According to rev-vdW-DF2, the band of the bend of OH bonded to Si (mixed with the Si-O stretch of OH bonded to Si; the highest in wavenumber of 3 such; one mode per cell) at the reacting site after the step O-H* + O-MoCl4* → (O)2MoCl3* + HCl (earlier: MoCl5 binds at O-H and loses Cl as HCl) on a-SiO$_{2}$ surface at a coverage of 4.1 OH/nm² (cell area 1.5 nm²) (remark: not checked against measurements; one small patch, and a learned potential made the glass; another conformer than in r2SCAN+rVV10; the product may have lower forms) has an I$_{IR}$ per cell (E ⊥ surface) of 20 km/mol.
At the rev-vdW-DF2 level, the band of the bend of OH bonded to Ga and W (mixed with the W-F stretch of F bonded to W; the lower in wavenumber of 2 such; one mode per cell) at the reacting site before the step O-H* + O-WF5* → (O)2WF4* + HF (earlier: WF6 binds at O-H and loses F as HF) on amorphous InGaZnO4 with 6.9 OH per nm² (1.2 nm² cell) (remark: not checked against measurements; one small patch, and a learned potential made the glass) shows an I$_{IR}$ per cell (E ⊥ surface) of 57 km/mol.